Calculated properties

## substitutional Al on the Mo site in freestanding 2H-MoTe$_2$ monolayer
r2SCAN+rVV10 + spin-orbit coupling results
remark: such values missed their lab check
(1+/0) thermodynamic transition level above the valence band edge: -0.26 eV
(1+/0) thermodynamic transition level below the conduction band edge: 1.30 eV
CTL (+1/0) w.r.t. vacuum: -5.21 eV
(0/1-) thermodynamic transition level above the valence band edge: 0.59 eV
(0/1-) thermodynamic transition level below the conduction band edge: 0.44 eV
CTL (0/-1) w.r.t. vacuum: -4.35 eV

## diamond-cubic Ge in Fd$\bar{3}$m, Zn at an interstitial site ($\mathrm{Zn_{i}}$), spin-polarized, total moment 0 μB at charge state +2 and 1 μB at charge state +1
DD-r2SCAN results
(2+/1+) thermodynamic transition level above the valence band edge: 0.01 eV
(2+/1+) thermodynamic transition level below the conduction band edge: 0.70 eV

## O_S in a puckered GeS single layer without substrate
r2SCAN+rVV10 results
remark: an unsure charge correction; such values missed their lab check
(1-/2-) thermodynamic transition level above the valence band edge: 2.31 eV
(1-/2-) thermodynamic transition level below the conduction band edge: -0.33 eV
CTL (-1/-2) w.r.t. vacuum: -3.03 eV

## β-SiC, substitutional Ru impurity at the Si site ($\mathrm{Ru_{Si}}$)
r2SCAN with HSE06 band edges results
remark: less sure for a partly filled d or f shell
(2+/1+) thermodynamic transition level above the valence band edge: 0.36 eV
(2+/1+) thermodynamic transition level below the conduction band edge: 1.87 eV
(1+/0) thermodynamic transition level above the valence band edge: 1.03 eV
(1+/0) thermodynamic transition level below the conduction band edge: 1.20 eV